First-principles data

Formula  Symmetry  Functional  Remark  Result
Ti3PN2  P63/mmc  r2SCAN meta-GGA  -  nearest-neighbour Ti–N distance 2.11 Å; nearest-neighbour Ti–P distance 2.49 Å
dysprosium platinum silicide (DyPt2Si2)  I4/mmm  r2SCAN meta-GGA  -  Dy-5d N(E_F) per eV per Dy atom 0.62; Pt-5d N(E_F) per eV per Pt atom 0.50; Si-3p N(E_F) per eV per Si atom 0.33
ScZrGa4  Immm  r2SCAN meta-GGA  metallic, and in good metals electrons carry most of the heat  Pugh's ratio B/G 1.88; longitudinal sound velocity 5.16 km/s; shear wave velocity 2.88 km/s; mean sound velocity v_m 3.21 km/s; Debye temperature (Θ_D) 368 K; κ_ph,min 0.90 W/mK
MgZnSe2  P-4m2  GW (G0W0 from r2SCAN)  -  calculated band gap 3.58 eV
YHfRu2 intermetallic  P4/mmm  r2SCAN meta-GGA  -  plasma energy 6.02 eV; Fermi velocity v_F (rms) 8.18 ×10⁵ m/s; interconnect figure of merit ρλ 11.2 ×10⁻¹⁶ Ω m²; lowest plasma frequency ω_p 5.89 eV; largest principal value of ω_p 6.27 eV; ρ_0λ along the best axis 10.3 ×10⁻¹⁶ Ω m²
MgZn2-type Os2Ce  -  r2SCAN meta-GGA  -  plasma energy 3.20 eV; Fermi velocity v_F (rms) 2.66 ×10⁵ m/s; interconnect figure of merit ρλ 13.5 ×10⁻¹⁶ Ω m²; lowest plasma frequency ω_p 2.91 eV; largest principal value of ω_p 3.73 eV; ρ_0λ along the best axis 10.5 ×10⁻¹⁶ Ω m²
calcium aluminum tungsten oxide (Ca4Al6WO16)  I-43m  r2SCAN meta-GGA  -  formation energy -3.17 eV per atom
sodium tungsten fluoride (Na3WF7)  Cm  r2SCAN+U  -  avg. spin mag. moment per W (own + induced) 2 μ_B